Task: estimate the transition-state theory on r2SCAN+rVV10 result for the reaction Si-F + HCl → Si-Cl + HF of one molecule with one Si-F bond in 7 at.% F-doped silica glass (SiOF) modeled as Si36F8O68 (local environment of one 1.58 Å bond selected for low product-state energy: target Si linked to 1 F and 3 O, outgoing F to 1 Si) (remark: not checked against measurements; the glass is a bond-switching model; no tunnelling or back reaction).
Answer: log10 of the frequency factor in s⁻¹ at 25 °C, zero-point term included 12.1, log10 of the rate constant in s⁻¹ from the pre-reaction complex at 400 °C -2.4, base-10 logarithm of the per-bond reaction rate in s⁻¹ under equilibrium with the gas phase (p = 1 bar, T = 400 °C) -5.5, log10 of the frequency factor in s⁻¹ at 400 °C, zero-point term included 11.6, log10 of the rate constant in s⁻¹ from the pre-reaction complex at 900 °C 3.4 and base-10 logarithm of the per-bond reaction rate in s⁻¹ under equilibrium with the gas phase (p = 1 bar, T = 900 °C) -0.7

Q: What does transition-state theory on r2SCAN+rVV10 give for the reaction Si-H + H2S → Si-SH + H2 of one molecule with one Si-H bond in hydrogenated amorphous silicon carbon nitride (SiCN:H) with 39 at.% H (model composition Si36N22C28H54) (at one 1.49 Å bond picked as typical, with the attacked Si bonded to H at 1.49, N at 1.74, N at 1.75 and C at 1.88 Å, and the leaving H to 1 Si) (remark: not checked against measurements; the glass is a bond-switching model; no tunnelling or back reaction)?
A: The log10 of the frequency factor in s⁻¹ at 25 °C, zero-point term included is 14.4, the log10 of the rate constant in s⁻¹ from the pre-reaction complex at 400 °C is -2.4, the base-10 logarithm of the per-bond reaction rate in s⁻¹ under equilibrium with the gas phase (p = 1 bar, T = 400 °C) is -8.7, the log10 of the frequency factor in s⁻¹ at 400 °C, zero-point term included is 13.6, the log10 of the rate constant in s⁻¹ from the pre-reaction complex at 900 °C is 4.3 and the base-10 logarithm of the per-bond reaction rate in s⁻¹ under equilibrium with the gas phase (p = 1 bar, T = 900 °C) is -2.4.

Task: estimate the transition-state theory on r2SCAN+rVV10 result for the reaction Si-O + HBr → Si-Br + H-O of one molecule with one Si-O bond in OSG network (SiCOH) of composition Si27C18O45H54 with 1.5 silicon atoms per CH3 group (scission of one 1.63 Å bond chosen for its low-lying transition state, with 3 O and 1 C around the attacked silicon and 2 Si subtending 140° at the leaving oxygen) (remark: not checked against measurements; the glass is a bond-switching model; rough, as the saddle's unstable mode wasn't resolved; no tunnelling or back reaction).
Answer: log10 of the frequency factor in s⁻¹ at 900 °C, zero-point term included 11.2